Simulation summary

BaSc2HfO6 (P4/mmm, No. 123) by GGA-PBEsol -> m_e* 0.58 m_e
MgV2S4 (Pnnm, No. 58) by PET-OMat-S (machine-learned potential) (remark: without LO-TO splitting) -> highest optical phonon frequency at Γ 448 cm⁻¹
NbAu2Zn (Fm-3m) by vdW-DF2 -> enthalpy of formation -0.01 eV/atom
Pb3CdSnTe5 (R3m, No. 160) by SCAN -> hole conductivity effective mass (directional harmonic mean) 0.184 m_e
W5Mo7 (P2/m), -2% biaxial strain in the (001) plane by r²SCAN -> V/N 15.5 Å³/atom
Mg3BN3 (P4/mmm), -2% biaxial strain in the (001) plane by TASK -> 50th-percentile optical transition energy 9.350 eV
NdIrSb (I41md, No. 109) by SevenNet-l3i5 (machine-learned potential) -> min. optical phonon freq. at Γ (imag. as negative) 32.45 cm⁻¹
hexachlorobenzene (C6Cl6), +0.5% (100) biaxial strain by DFT-LDA (remark: doubtful) -> hole conductivity effective mass (directional harmonic mean) 3.521 m_e